1. L12 Pt3Zn (Pm-3m), (111) surface, 4.5 Å film: PW91 work function 5.32 eV
2. Nb2Hf3C5 (C2/m, no. 12), neutral hafnium-on-niobium antisite (HfNb), 30 atoms per supercell, pure elements as reference: PET-MAD-S 1.6 (machine-learned potential) defect formation energy -0.84 eV
3. TiSiO4 (Pmc21, no. 26), (010) face, film thickness 15.3 Å: DFT-HSE06 electron affinity 2.87 eV
4. HgTe (F-43m): DFT (LDA) (remark: doubtful: it includes the strain energy of another functional's geometry) energy of formation -0.15 eV/atom; vs observed: formation enthalpy = -7.6 kcal/mol (298 K)
5. Mo2WNa3O6 (C2/m, no. 12): DFT-PBE energy of formation -1.60 eV/atom
6. AuSbTe2 (R3m, no. 160), (11-20) face, film thickness 6.2 Å: PBE+D3(BJ) work function 4.75 eV
7. orthorhombic MgGeN2 (Pna21, no. 33), (010) face, film thickness 16.6 Å: MACE-MPA-0 (machine-learned potential) surface energy 1.81 J/m2
8. CoFe3 (Cmmm, no. 65), (010) face, film thickness 4.0 Å: DFT-PBE work function 4.76 eV
9. GeCrTe3 (R-3, no. 148), 2D slab, 2 monolayers: r²SCAN+D3(BJ) mean electron mass 0.32 m_e
10. Si2CGe (P3m1, no. 156): PET-OMat-S (machine-learned potential) volume 15.4 Å³/atom
11. ordered Zn0.5Cd0.5CO3 (R-3, no. 148): DFT-PBE lattice constant a 4.858 Å, lattice constant c 15.96 Å
12. VTiTe4, antimony dopant on a tellurium site (Sb(Te)) (next to 1 Ti and 2 V) in a sheet, sublattice concentration 1/24: DFT-PBEsol work function 4.78 eV